First-principles data

DFT-PBEsol gives Sc$_2$FeIn in P4/mmm, no. 123 a density of states N(E) averaged over approximately E$_F$ ± 0.2 eV of 0.416 states/eV per atom and an average Fermi velocity of 4.305 10⁵ m/s.
DFT-r2SCAN gives ordered Hg$_{0.25}$Zn$_{0.75}$S in P3m1, no. 156 (ε$_{biax}$ = +1% in the (0001) plane) (remark: without LO-TO splitting) a highest phonon wavenumber at q = 0 (without LO–TO splitting) of 336 1/cm.
TPSS predicts that Hf$_2$NbB$_4$ in Immm, no. 71 has a density of states N(E) averaged over approximately E$_F$ ± 0.2 eV of 0.338 states/eV per atom.
r2SCAN+rVV10 gives Sc2YAlN4 in Cm (remark: doubtful: it includes the strain energy of another functional's geometry) an E$_{form}$ of -1.9 eV per atom.
HSE06+D3(BJ) predicts that C$_4$H$_{16}$Cl$_4$FeN$_2$ in P2$_1$/c, no. 14 (pressure: 2 GPa) has a computed bandgap energy of 3.6 eV.
DFT-PBEsol predicts that CrCo$_2$PdN in P4/mmm, no. 123 has a density of states N(E) averaged over approximately E$_F$ ± 0.2 eV of 1.135 states/eV per atom, an electron spin polarization in an energy window around E$_F$ of 4.77 % and a maximum site-projected spin moment of 1.686 Bohr magnetons.
MACE-MPA-0 (machine-learned potential) gives BaTaIrO6 in P312 an isotropic shear modulus μ (Hill approximation) of 31.16 GPa, an E$_{Hill}$ of 83.08 GPa, a second-order elastic constant C$_{11}$ of 149.2 GPa, a second-order elastic constant C$_{12}$ of 75.11 GPa, a second-order elastic constant C$_{13}$ of 54.80 GPa and a second-order elastic constant C$_{33}$ of 101.3 GPa.
SevenNet-0 (machine-learned potential) gives Mo2TiN in P63/mmc a volume per atom of 13 Å³/atom.
PBEsol+DMFT gives MgNi$_2$Te$_3$ in P6$_3$22, no. 182 (ε$_{biax}$ = +0.8% in the (0001) plane) a computed bandgap energy of 0.0 eV.
DFT-PBEsol predicts that Hf$_3$Si$_3$N$_8$ in R3, no. 146 has a volume per atom of 11 Å³/atom.
TPSSh predicts that Co$_8$P$_8$Te$_5$Se$_3$ in P1, no. 1 has a computed minimum direct band gap of 1.276 eV.
Experimentally, AgCN (R3m) has a refractive index of 1.94 (at 589 nm, along c, 298 K). rev-vdW-DF2 gives silver cyanide in P6mm, no. 183 a lowest zone-center optical phonon frequency (negative if imaginary) of 161.0 1/cm, an onset of the high-absorption region (α ≥ 10/μm) of 2.544 eV, a reflectance at 589 nm of 18.09 %, a refractive index n (λ = 589 nm) of 2.480, an absorption index k at 589 nm of 0.001 and a refractive index n (λ = 193 nm) of 2.006.
HSE06+D3 gives SiNH$_6$F in R3m, no. 160 an electron effective mass m* of 0.62 mₑ.
r2SCAN+rVV10 gives SrCaSnGeSe$_4$ in P1, no. 1 a total-energy difference E − E(ordered P2/m) of -26.11 meV atom⁻¹.
HSE06+D3(BJ) predicts that 1T-tantalum(IV) sulfide (-1% [11$\bar{2}$0] uniaxial strain) has a density of states N(E) averaged over approximately E$_F$ ± 0.2 eV of 0.384 states/eV per atom and an average Fermi velocity of 6.776 10⁵ m/s.
RS-DDH predicts that CsNa$_2$SbSe$_4$ in I$\bar{4}$2m, no. 121 has a computed minimum direct band gap of 3.007 eV.